First-principles data

At the HSE06 hybrid DFT level, La₄Se₃SCl₄ (#6) shows a formation energy of -2.45 eV per atom.
At the DFT-LDA level, InB2As2Sb (Imm2) (remark: doubtful: it includes the strain energy of another functional's geometry) shows a formation energy of 0.21 eV per atom.
At the r2SCAN meta-GGA level, Ni₂AgSb (#225) shows a formation energy of 0.06 eV per atom.
At the RPA@r²SCAN level, ZrPdIn (P63/mmc) shows a formation energy of -0.65 eV per atom.
According to DFT (PBEsol), AgCuTl₂Te₄ (#82) has a formation energy of -0.07 eV per atom.
At the r²SCAN+rVV10 level, Ta2NbSe6H3 (Cm) (remark: doubtful: it includes the strain energy of another functional's geometry) shows a formation energy of -0.84 eV per atom.
According to HSE06 hybrid DFT, TiWN (#157) (remark: doubtful: it includes the strain energy of another functional's geometry) has a formation energy of -0.90 eV per atom.
At the DFT (PBEsol) level, BeHg₄SSe₄ (#160) shows a formation energy of -0.25 eV per atom.